Calculated properties

[HISS] FeNi4Al3 (Cmmm, #65) (remark: not the ground state; doubtful: it includes the strain energy of another functional's geometry): Fe5Al3–Ni5Al3 mixing energy (Cmmm endmembers as reference) = -150.9 meV per atom